With DD-PBE0 on HSE06 geometries, we obtain for a beryllium–fluorine defect pair (Be_Ga–F_O) in monoclinic Ga₂O₃ (charge +1, spin 1/2, on the Ga site with 4 O at a mean 1.84 Å and the O site with 3 Ga at a mean 1.91 Å, about C1 symmetry, nucleus: Ga with 4 O at 1.82 to 1.87 Å, 3.38 Å from the atom with the most spin) (remark: the isotropic part lacks core polarization) a gallium-69 contact hyperfine constant of -23.5 MHz and a ⁶⁹Ga anisotropic hyperfine parameter b (A∥ = a + 2b) of 0.43 MHz.
Calculations on a scandium–nitrogen defect pair (Sc_Ga–Nᵢ) in hexagonal GaN (charge +1, spin 1, about Cs symmetry, nucleus: Ga with 4 N at 1.90 to 1.98 Å, 2.71 Å from the atom with the most spin, mean of 2 alike) with PBEsol on HSE06 geometries (remark: the isotropic part lacks core polarization) yield a gallium-69 contact hyperfine constant of 67.3 MHz and a ⁶⁹Ga anisotropic hyperfine parameter b (A∥ = a + 2b) of 12.3 MHz.